DFT results

* Zr2Ti2Fe2As3 in Ima2: HSE (remark: doubtful: it includes the strain energy of another functional's geometry) total energy with respect to the Amm2-ordered phase 37.73 meV atom⁻¹
* HfSi3C4 in Amm2, no. 38, Imm2 atomic arrangement with 42% mixed pairs: LDA total energy with respect to the Amm2-ordered phase 0.000 meV atom⁻¹
* Ba2Mg6Si2Ge in Cm, no. 8: LDA (remark: doubtful: it includes the strain energy of another functional's geometry) total energy with respect to the Amm2-ordered phase 0.060 meV atom⁻¹
* Yb3Ag2HgGe3 in Cm: r²SCAN total energy with respect to the Amm2-ordered phase 2.867 meV atom⁻¹